Computed values

| formula | symmetry | system | functional | mean distance to the nearest neighbour [Å] | mean distance from the Cd site to its 4 nearest neighbours [Å] |
|---|---|---|---|---|---|
| trigonal Cd1 S1 Se1 Zn1 | P3m1, #156 | on the lattice of MgZnSSe | DFT-LDA | 2.371 | 2.500 |